DFT results

Nb (Im-3m), in tension along [100], other stresses relaxed | r2SCAN meta-GGA (remark: past the first instability in r2SCAN) | length of the most stretched Nb–Nb bond at 5% tensile strain: 3.469 Å